Q: What does DFT-PBEsol give for the (110) surface of ZrCd in P4/nmm (6.5 Å film)?
A: The work function is 3.78 eV.

Task: estimate the r2SCAN+D3(BJ)-ATM+SOC result for the (010) surface of SrPtCuAl5 in Imm2 (14.6 Å film).
Answer: work function 3.88 eV

Q: What does DFT-HSE06 give for NaPSe3 in C2/m?
A: The formation energy is -0.50 eV/atom.

Task: estimate the DFT-PBEsol result for the (100) facet of orthorhombic Ir3Co in Imm2, No. 44 (5.4 Å thick film).
Answer: work function 4.98 eV

Q: What does r2SCAN0 give for CdAl4As2P2S in Pm?
A: The onset of strong absorption (10 per μm) is 4.564 eV, the reflectance at 589 nm is 20.05 %, the refractive index at 589 nm is 2.621, the extinction coefficient at 589 nm is 0.000, the refractive index at 193 nm is 3.143 and the extinction coefficient at 193 nm is 2.963.

Q: What does PBEsol+DMFT give for Br substituting for Te in hexagonal Zr6VTe2 in P-62m, No. 189 (Br doping level: 25%)?
A: The largest lasting moment of a d shell in the paramagnet is 0.323 μB and the largest instantaneous moment of a d shell is 1.929 μB.

Q: What does BEEF-vdW give for monoclinic ordered Sr1.5Ca0.5PtCuAl4 in Cm, No. 8 (remark: doubtful: it includes the strain energy of another functional's geometry)?
A: The formation energy is -0.51 eV/atom.

Task: estimate the DFT (LDA) result for the (001) facet of monoclinic Ti2Cr2C3 in C2/m, No. 12 (4.8 Å thick film) (remark: doubtful: the result may owe much to the strain of another method's geometry).
Answer: work function 4.15 eV